With optB86b-vdW, we obtain for Ta$_{4}$IrCo [P4/mcc] (remark: doubtful: it includes the strain energy of another functional's geometry) an enthalpy of formation of -0.32 eV per atom.
Calculations on S substituting for N (next to 2 Cr) in U2CrN3 [Immm] (6.67% S) with PBEsol yield a lattice parameter a of 3.266 Å, a cell length b of 3.739 Å, a lattice constant c of 12.22 Å, a mean dopant-site bond length (CN = 2) of 2.055 Å and a change in cell volume per atom of 3.111 %.
Calculations on Mo3Ga4 [Immm] with HSE06 yield a mean density of states in a window of roughly ±0.4 eV centred on E$_{F}$ of 0.397 states/eV per atom.
Calculations on O substituting for N (next to 3 Ta and 3 W) in TaW3N4 [P-6m2] (1 in 16) with HSEsol (remark: doubtful: the cells may differ in a second way, such as a distortion that only some of them made, so their differences needn't come from the stated change) yield a mean density of states in a window of roughly ±0.4 eV centred on E$_{F}$ of 0.262 states/eV per atom.
Calculations on SrZn$_{4}$O$_{5}$ [C2/m] with r²SCAN yield a calculated electronic band gap of 1.64 eV.
Calculations on the (001) AgAl surface [Fd$\bar{3}$m] (film thickness 6.0 Å) with r²SCAN yield an average nearest-neighbor distance ⟨d$_{NN}$⟩ of 2.819 Å, a slab thickness d between the centres of the outermost atoms of 4.065 Å and a min. internuclear distance of 2.801 Å.
With optB88-vdW, we obtain for the (110) Pt$_{2}$ZnSi$_{2}$ surface [C2/m] (film thickness 4.1 Å) a work function φ of 4.76 eV.
Calculations on the (110) TiRhCoSn surface [F$\bar{4}$3m] (film thickness 4.4 Å) with r²SCAN (remark: not the ground state; doubtful) yield a γ$_{surf}$ of 1.68 J m-2.
Calculations on a $\mathrm{Sn_{Sb}}$ center in LiCa$_{3}$SbO$_{6}$ [R$\bar{3}$c] (site fraction 1/4) with TPSS yield a cell spin magnetic moment of 0.999 Bohr magnetons and a maximum local spin moment of 0.071 Bohr magnetons.
Calculations on the (100) AuTlS$_{2}$ surface [P4/mbm] (film thickness 11.1 Å) with HISS+SOC yield a calculated electronic band gap of 1.15 eV.
With HSE06, we obtain for the (001) Nb$_{2}$V$_{2}$C$_{3}$ surface [C2/m] (film thickness 14.9 Å) a calculated electronic band gap of 0.00 eV.
Calculations on a $\mathrm{Sc_{Y}}$ center (10-fold site) in Y$_{3}$Pd$_{2}$ [R$\bar{3}$] (site fraction 1/18) with r²SCAN yield a mean density of states in a window of roughly ±0.4 eV centred on E$_{F}$ of 0.949 states/eV per atom.